DFT results

Q: What does HISS give for hexagonal AgCo₇ (P-6m2, #187)?
A: The calculated energy band gap is 0.0 eV.